First-principles data

We ran transition-state theory on r2SCAN+rVV10 on (1,3-cyclohexadiene)(p-cymene)ruthenium adsorbed on a full inhibitor layer of (dimethylamino)trimethylsilane (bound by SiMe3(NMe2) + H* → SiC3H9* + C2H7N; 2.8 per nm²), less one molecule per cell, on amorphous SiO2 surface with an OH density of 4.1 nm⁻² (cell footprint 1.45 nm², gas pressure set to 10 Pa) (remark: not checked against measurements; one patch of a glass that a learned potential made; the slab has a lower form; with estimated vibrations) and found that its log10(θ) at adsorption-desorption equilibrium for the intact molecule, 250 °C, reactions ignored is -7.2.
We ran r2SCAN+rVV10 on benzene adsorbed on Si0.5Ge0.5(100)-(2×1), with one H on each dimer atom (associative (non-dissociative) adsorption at 0.82 nm⁻²) (remark: not checked against measurements; one random arrangement of the alloy) and found that its adsorption energy, negative when adsorption is favourable is -0.28 eV.